| formula | symmetry | theory | result |
|---|---|---|---|
| Co3RuSb8 | P2/m | r2SCAN | plasma frequency 2.36 eV; rms Fermi velocity ⟨v_F²⟩^(1/2) 4.63 ×10⁵ m/s; ρ_0 × λ 41.9 ×10⁻¹⁶ Ω m²; minimum plasma frequency 1.12 eV; maximum plasma frequency 3.62 eV; ρλ product along the best axis 17.8 ×10⁻¹⁶ Ω m² |
| orthorhombic Hf3Ru | Immm, no. 71 | r2SCAN | interband imaginary permittivity ε″ at 0.5 eV 62; interband imaginary permittivity ε″ at 0.75 eV 38; interband imaginary permittivity ε″ at 1 eV 33; interband imaginary permittivity ε″ at 1.25 eV 29; interband imaginary permittivity ε″ at 1.5 eV 25; interband imaginary permittivity ε″ at 2 eV 23 |
| tetragonal FeNi2InN | P4/mmm, no. 123 | r2SCAN | avg. Bader vol. (Fe) 10.7 Å³; avg. Bader vol. (Ni) 11.1 Å³; avg. Bader vol. (In) 16.3 Å³; avg. Bader vol. (N) 8.4 Å³ |
| hexagonal Sc6RhSn2 | P-62m, no. 189 | r2SCAN | average interband ε₂ between 800 and 2500 nm 30 |
| orthorhombic SrYPd10 | Pmmm, no. 47 | r2SCAN | ε_1 at 633 nm -8.4; imaginary part of the relative permittivity at 633 nm 20 |
| monoclinic ordered Ba2.5Sr0.5Pt2 | C2/m, no. 12 | r2SCAN | ΔE_f -0.7 eV atom⁻¹ |
| In4Sn4Bi | I4/mmm | r2SCAN | avg. Bader vol. (In) 25.8 Å³; avg. Bader vol. (Sn) 28.5 Å³; avg. Bader vol. (Bi) 30.9 Å³ |
| Mg2CuZn | P4/mmm | r2SCAN | reflection dip wavelength λ_dip 480 nm; reflectivity at the bottom of the spectral dip 80 % |